First-principles data

Formula, Symmetry, System, Functional, Remark, Result
Mo2NbTa (110), Fm-3m, 9.0 Å slab, PBEsol, -, DOS near EF (about ±0.2 eV) 0.916 states/eV per atom
C5W6 (110), C2/m, 13.1 Å slab, PBE, -, DOS near EF (about ±0.2 eV) 0.387 states/eV per atom
CTa, -, "(001) film, film thickness ~11 Å", PBEsol, -, DOS near EF (about ±0.2 eV) 0.349 states/eV per atom
CCrMoN (11-20), P3m1, 8.4 Å slab, vdW-DF-cx, doubtful, DOS near EF (about ±0.2 eV) 0.525 states/eV per atom
α-Ca, -, -, PBE, -, DOS near EF (about ±0.2 eV) 1.241 states/eV per atom
rock-salt SnSb, Fm-3m, "(110) surface, 8.6 Å film", PBEsol, -, DOS near EF (about ±0.2 eV) 0.602 states/eV per atom
AsFe2 (100), P4/nmm, 7.1 Å slab, PBEsol, -, DOS near EF (about ±0.2 eV) 1.070 states/eV per atom; spin polarisation in the vicinity of the Fermi level -47.33 %; largest local magnetic moment (spin contribution) 2.477 μB
Al2Si2Sr (10-11), P-3m1, 9.8 Å slab, PBE, doubtful, DOS near EF (about ±0.2 eV) 0.091 states/eV per atom